Simulation summary

copper (110) (clean starting surface, added chlorine coverage 1.4 nm⁻²), recoil ejection of CuCl from the surface, kick along the outward normal to the group CuCl as a whole with ligands that it shared with its neighbours, which has 7 Cu-Cu and 1 Cl-Cu bonds to the surface and whose Cu lies 1.83 Å below the highest atom, 0.72 nm² cell at 0 K, one trajectory after a recoil of 4.452 eV | r2SCAN molecular dynamics | CuCl kinetic energy perpendicular to the surface at 273.79 fs: 0.07 eV